Simulation summary

r2SCAN-D4//ωB97X-D3(BJ) predicts that the gas-phase dissociative ionization e⁻ + HfCl3(OtBu) → HfCl2(OtBu) + Cl⁺ + 2 e⁻ (remark: not checked against measurements) has a thermodynamic threshold energy at 0 K of 18.34 eV.